First-principles data

compound  symmetry  case  theory  result
YLaSiN₂O₂  P3m1  using the LaYCN₂O₂ cell parameters  DFT-HSE06  calculated lowest direct band-gap energy E_dir 2.146 eV
SbGa₃N₂P₂  P3m1  -  MACE-MPA-0 (machine-learned potential)  B_0 73 GPa